Computed values

## TlCaI3, Pb on the Tl site (Pb_Tl) in a sheet, substitution level 1/6
HSE06 hybrid DFT results
a-axis length: 4.595 angstrom
cell length b: 12.74 angstrom
thickness between the outermost atoms: 4.484 angstrom
mean dopant-site bond length (CN = 5): 3.465 angstrom
relative variation of the area per atom: -1.311 %